DFT results

orthorhombic CSi<sub>3</sub> (space group Pmmn)
functional: r2SCAN
density: 2.701 g/cm³
mean distance to the nearest neighbour: 1.929 Å
lattice constant a: 3.418 Å
lattice constant b: 7.000 Å
lattice constant c: 4.948 Å
mean distance from the C site to its 4 nearest neighbours: 1.952 Å

Co4PtGe4 (space group I4/mmm)
functional: PBEsol
density: 10.46 g/cm³
mean distance to the nearest neighbour: 2.488 Å
lattice constant a: 7.901 Å
lattice constant c: 3.671 Å
mean distance from the Ge site to its 12 nearest neighbours: 2.643 Å

hexagonal HgO (space group P6<sub>3</sub>mc)
functional: r2SCAN
density: 10.21 g/cm³
lattice constant a: 3.799 Å
mean distance from the Hg site to its 4 nearest neighbours: 2.276 Å
experiment: HgO (orthorhombic, Pnma): density = 11.23 g/cm³

orthorhombic Cd<sub>2</sub>MgSbBi (space group Cmc2<sub>1</sub>)
functional: PBEsol
density: 7.746 g/cm³
mean distance to the nearest neighbour: 3.034 Å
lattice constant a: 4.669 Å
lattice constant b: 16.71 Å
lattice constant c: 6.372 Å
mean distance from the Cd site to its first shell of neighbours: 3.362 Å

tetragonal V<sub>5</sub>WRu<sub>4</sub> (space group P4/mmm)
functional: r2SCAN
density: 10.33 g/cm³
mean distance to the nearest neighbour: 2.590 Å
lattice constant a: 3.004 Å
lattice constant c: 15.02 Å
mean distance from the W site to its 8 nearest neighbours: 2.608 Å

cubic Sc<sub>3</sub>PbB (space group Pm-3m)
functional: PBEsol
density: 5.902 g/cm³
mean distance to the nearest neighbour: 2.507 Å
lattice constant a: 4.630 Å
mean distance from the Sc site to its 2 nearest neighbours: 2.315 Å
experiment: a = 4.622 Å (antiperovskite)

tetragonal Au<sub>4</sub>MnTe<sub>4</sub> (space group I-42m)
functional: r2SCAN
density: 9.051 g/cm³
mean distance to the nearest neighbour: 2.685 Å
lattice constant a: 6.224 Å
lattice constant c: 12.82 Å
mean distance from the Au site to its first shell of neighbours: 2.748 Å

GaSc7N8 (space group R-3m)
functional: r2SCAN
density: 4.597 g/cm³
mean distance to the nearest neighbour: 2.233 Å
lattice constant a: 3.172 Å
lattice constant c: 61.73 Å
mean distance from the Ga site to its 6 nearest neighbours: 2.178 Å